Calculated properties

Formula, System, Method, Remark, Isotropic ¹⁷O hyperfine coupling a [MHz], Axial ¹⁷O hyperfine coupling b (A∥ = a + 2b) [MHz], Quadrupole coupling eQVzz/h of ¹⁷O [MHz], Net spin on the atom (in its Voronoi cell) [electrons]
ferroelectric orthorhombic hafnium oxide, "zirconium–fluorine defect pair (ZrHf–FO), charge 0, spin 1/2, on the O site with 3 Hf at a mean 2.10 Å, about C1 symmetry, nucleus: O with 3 Hf at 2.13 to 2.18 Å and 1 Zr at 2.19 Å, 2.19 Å from the atom with the most spin", DD-PBE0 on HSE06 geometries, the electron may be partly the host's own, -2.48, -6.54, 0.75, 0.078